DFT results

* Cd2Ca3Sb4 (C2/m, #12): PET-OMat-S (machine-learned potential) GH 18.72 GPa, modulus of elasticity (Hill average) 47.46 GPa, Poisson's ratio (Voigt–Reuss–Hill average) 0.267, longitudinal wave velocity of the polycrystalline aggregate 3.337 km/s, S-wave velocity of the polycrystalline material 1.881 km/s, θD from the mean sound velocity 202.7 K
* Ni2CaB2 (C2/c, #15): MACE-MPA-0 (machine-learned potential) GH 53.17 GPa, modulus of elasticity (Hill average) 138.6 GPa, Poisson's ratio (Voigt–Reuss–Hill average) 0.303, longitudinal wave velocity of the polycrystalline aggregate 6.224 km/s, S-wave velocity of the polycrystalline material 3.309 km/s, θD from the mean sound velocity 477.6 K
* ordered HgS0.4Se0.2Te0.4 (I-4m2, #119): PBEsol GH 13.77 GPa, modulus of elasticity (Hill average) 37.84 GPa, elastic constant C11 76.30 GPa, elastic constant C12 31.33 GPa, elastic constant C13 44.34 GPa, elastic constant C33 58.08 GPa
* HfCaNa2Te4 (P2/m, #10): PET-OMAD-S (machine-learned potential) GH 17.78 GPa, modulus of elasticity (Hill average) 44.40 GPa, Poisson's ratio (Voigt–Reuss–Hill average) 0.248, longitudinal wave velocity of the polycrystalline aggregate 3.126 km/s, S-wave velocity of the polycrystalline material 1.809 km/s, θD from the mean sound velocity 193.2 K
* YSi2TaO8 (I-4m2, #119): MACE-MPA-0 (machine-learned potential) GH 85.98 GPa, modulus of elasticity (Hill average) 224.8 GPa, elastic constant C11 352.9 GPa, elastic constant C12 68.91 GPa, elastic constant C13 122.8 GPa, elastic constant C33 438.3 GPa
* CaPbSe2 (R-3m): PET-OMat-S (machine-learned potential) GH 28.65 GPa, modulus of elasticity (Hill average) 71.67 GPa, elastic constant C11 80.26 GPa, elastic constant C12 25.64 GPa, elastic constant C13 34.66 GPa, elastic constant C33 81.31 GPa
* Mg4LaCa (Immm, #71): PET-OMat-S (machine-learned potential) GH 13.82 GPa, modulus of elasticity (Hill average) 35.41 GPa, Poisson's ratio (Voigt–Reuss–Hill average) 0.281, longitudinal wave velocity of the polycrystalline aggregate 4.157 km/s, S-wave velocity of the polycrystalline material 2.293 km/s, θD from the mean sound velocity 247.4 K
* In2Sc3BiN6 (P3m1, #156): PET-OMat-S (machine-learned potential) GH 102.2 GPa, modulus of elasticity (Hill average) 255.1 GPa, elastic constant C11 315.0 GPa, elastic constant C12 101.2 GPa, elastic constant C13 88.55 GPa, elastic constant C33 333.0 GPa
* Ga3RuZn2 (R-3m, #166): PET-OMat-S (machine-learned potential) GH 26.20 GPa, modulus of elasticity (Hill average) 71.79 GPa, elastic constant C11 103.2 GPa, elastic constant C12 63.34 GPa, elastic constant C13 92.87 GPa, elastic constant C33 212.0 GPa
* ZnCdMgS3 (Cm, #8): PET-OMAD-S (machine-learned potential) GH 20.91 GPa, modulus of elasticity (Hill average) 56.47 GPa, Poisson's ratio (Voigt–Reuss–Hill average) 0.351, longitudinal wave velocity of the polycrystalline aggregate 4.926 km/s, S-wave velocity of the polycrystalline material 2.363 km/s, θD from the mean sound velocity 282.1 K
* ordered In0.8Al0.2As0.6Sb0.4 (Imm2, #44): PBEsol GH 25.06 GPa, modulus of elasticity (Hill average) 64.80 GPa, Poisson's ratio (Voigt–Reuss–Hill average) 0.293, empirical Vickers hardness estimate 3.784 GPa, longitudinal wave velocity of the polycrystalline aggregate 3.991 km/s, S-wave velocity of the polycrystalline material 2.160 km/s
* TaPtNi2 (I4/mmm): MACE-MPA-0 (machine-learned potential) GH 105.0 GPa, modulus of elasticity (Hill average) 274.6 GPa, elastic constant C11 353.3 GPa, elastic constant C12 225.2 GPa, elastic constant C13 179.6 GPa, elastic constant C33 291.4 GPa
* Hf3NbRu2 (I-4m2): MACE-MPA-0 (machine-learned potential) GH 56.23 GPa, modulus of elasticity (Hill average) 151.4 GPa, maximum phonon frequency at Γ (simulation cell) 183.8 cm^-1, energy of mixing ΔE_mix (reference states: Hf2Ru and Nb2Ru, both in space group P4/mmm) 27.34 meV atom⁻¹, Poisson's ratio (Voigt–Reuss–Hill average) 0.346, longitudinal wave velocity of the polycrystalline aggregate 4.350 km/s
* chalcopyrite AlAgSe2 (I-42d, #122): r²SCAN GH 17.73 GPa, modulus of elasticity (Hill average) 48.40 GPa, elastic constant C11 78.83 GPa, elastic constant C12 51.25 GPa, elastic constant C13 51.85 GPa, elastic constant C33 69.81 GPa
* Zn2La4O (I4/mmm, #139): MACE-MPA-0 (machine-learned potential) GH 23.48 GPa, modulus of elasticity (Hill average) 61.97 GPa, elastic constant C11 98.00 GPa, elastic constant C12 33.73 GPa, elastic constant C13 43.03 GPa, elastic constant C33 80.61 GPa
* SrNb2O6 (C2/m): MACE-MPA-0 (machine-learned potential) GH 39.92 GPa, modulus of elasticity (Hill average) 103.6 GPa, Poisson's ratio (Voigt–Reuss–Hill average) 0.297, longitudinal wave velocity of the polycrystalline aggregate 5.569 km/s, S-wave velocity of the polycrystalline material 2.991 km/s, θD from the mean sound velocity 400.7 K
* Ta4CP2N (P-3m1, #164): PET-OMat-S (machine-learned potential) GH 102.7 GPa, modulus of elasticity (Hill average) 266.2 GPa, elastic constant C11 320.8 GPa, elastic constant C12 114.4 GPa, elastic constant C13 201.2 GPa, elastic constant C33 310.4 GPa
* LuYB2 (P-1, #2): PET-OMAD-S (machine-learned potential) GH 50.70 GPa, modulus of elasticity (Hill average) 126.1 GPa, maximum phonon frequency at Γ (simulation cell) 922.8 cm^-1, energy of mixing ΔE_mix (reference states: YB and LuB, both in space group Cmcm) 33.98 meV atom⁻¹, Poisson's ratio (Voigt–Reuss–Hill average) 0.244, longitudinal wave velocity of the polycrystalline aggregate 4.579 km/s
* HfRuTiSi2 (I-4m2): MACE-MPA-0 (machine-learned potential) GH 56.41 GPa, modulus of elasticity (Hill average) 152.3 GPa, elastic constant C11 191.1 GPa, elastic constant C12 155.8 GPa, elastic constant C13 134.8 GPa, elastic constant C33 313.5 GPa
* AlSc2N3 (Pmmm, #47): PBEsol GH 167.5 GPa, modulus of elasticity (Hill average) 401.4 GPa, Poisson's ratio (Voigt–Reuss–Hill average) 0.198, longitudinal wave velocity of the polycrystalline aggregate 10.24 km/s, S-wave velocity of the polycrystalline material 6.279 km/s
* Al3Pd2IrY3 (P-62m, #189): PET-OMat-S (machine-learned potential) GH 27.29 GPa, modulus of elasticity (Hill average) 74.84 GPa, elastic constant C11 123.4 GPa, elastic constant C12 74.37 GPa, elastic constant C13 89.07 GPa, elastic constant C33 122.6 GPa
* ordered HgBeS0.5Se1.5 (P3m1, #156): PBEsol GH 18.88 GPa, modulus of elasticity (Hill average) 51.41 GPa, elastic constant C11 82.83 GPa, elastic constant C12 41.12 GPa, elastic constant C13 44.17 GPa, elastic constant C33 152.4 GPa
* Cs2ThAu2Se4 (C2/m): PET-MAD-S 1.6 (machine-learned potential) GH 10.09 GPa, modulus of elasticity (Hill average) 26.05 GPa, Poisson's ratio (Voigt–Reuss–Hill average) 0.291, longitudinal wave velocity of the polycrystalline aggregate 2.265 km/s, S-wave velocity of the polycrystalline material 1.230 km/s, θD from the mean sound velocity 126.8 K
* BeGeSb2 (I-42d): PBEsol GH 37.13 GPa, modulus of elasticity (Hill average) 91.69 GPa, elastic constant C11 93.55 GPa, elastic constant C12 40.90 GPa, elastic constant C13 38.76 GPa, elastic constant C33 94.72 GPa